Computed values

formula, space group, system, theory, remark, result
β-trisilicon tetranitride, -, "Ti substituting for Si, charge -1, spin 1/2, about Cs symmetry, nucleus: Si with 4 N at 1.67 to 1.74 Å, 3.13 Å from the atom with the most spin", r2SCAN on HSE06 geometries, -, integrated spin magnetization in the atom's Voronoi volume 0.004 electrons
diamond cubic elemental silicon, -, "Ir on a lattice site, charge 0, spin 1/2, about C3v symmetry, nucleus: Si with 4 Si at 2.35 to 2.36 Å, 3.95 Å from the atom with the most spin, mean of 3 alike", DD-PBE0 on HSE06 geometries, -, integrated spin magnetization in the atom's Voronoi volume 0.044 electrons
zinc blende SiGe, -, "native Si interstitial, an ordered alloy, charge -1, spin 1/2, about C1 symmetry, nucleus: Si with 4 Si at 2.35 to 2.46 Å and 1 Ge at 2.53 Å, part of the defect, 2.53 Å from the atom with the most spin", PBEsol on HSE06 geometries, the state is in doubt; probably depends on the cell's size, integrated spin magnetization in the atom's Voronoi volume 0.031 electrons
monoclinic hafnium(IV) oxide, P2_1/c, "defect pair of N substituting for O and C substituting for O, charge 0, spin 1/2, on the O site with 4 Hf at a mean 2.20 Å and the O site with 3 Hf at a mean 2.08 Å, about C1 symmetry, nucleus: Hf with 6 O at 2.07 to 2.19 Å and 1 N at 2.35 Å, 2.99 Å from the atom with the most spin", r2SCAN on HSE06 geometries, this charge is never the stable one, integrated spin magnetization in the atom's Voronoi volume 0.028 electrons
hafnium zirconate, Pc, "Ga substituting for Hf, polar orthorhombic phase, Hf and Zr in alternate (001) planes, charge 0, spin 1/2, about C1 symmetry, nucleus: Hf with 7 O at 2.02 to 2.36 Å, 2.36 Å from the atom with the most spin", DD-PBE0 on HSE06 geometries, "a lower, rearranged state exists", integrated spin magnetization in the atom's Voronoi volume -0.010 electrons
3C-SiC, F-43m, "O on C's site, 3C polytype, charge +1, spin 1/2, about Td symmetry, nucleus: Si with 4 C at 1.87 to 1.89 Å, 3.09 Å from the atom with the most spin, mean of 12 alike", HSE06, the cell is far too small for this state, integrated spin magnetization in the atom's Voronoi volume 0.010 electrons; p-projected spin magnetization within the atom's PAW sphere 0.002 electrons; d contribution to the site's PAW-sphere spin magnetisation 0.001 electrons
hexagonal lanthanum sesquioxide, -, "La-site vacancy, charge -2, spin 1/2, about Cs symmetry, nucleus: La with 7 O at 2.33 to 2.78 Å, 2.78 Å from the atom with the most spin", r2SCAN on HSE06 geometries, this charge is never the stable one; the state is in doubt, integrated spin magnetization in the atom's Voronoi volume -0.001 electrons
alpha-quartz silicon(IV) oxide, P3_221, "defect pair of Ge substituting for Si and As substituting for Si, charge 0, spin 1/2, about C1 symmetry, nucleus: Si with 4 O at 1.61 to 1.62 Å, 3.18 Å from the atom with the most spin", r2SCAN on HSE06 geometries, this charge is never the stable one, integrated spin magnetization in the atom's Voronoi volume 0.005 electrons
InGaZnO4, P2/m, "interstitial N, Ga and Zn ordered in rows, charge +2, spin 1/2, about Cs symmetry, nucleus: In with 6 O at 2.10 to 2.39 Å, 3.07 Å from the atom with the most spin, mean of 2 alike", r2SCAN on HSE06 geometries, -, integrated spin magnetization in the atom's Voronoi volume 0.005 electrons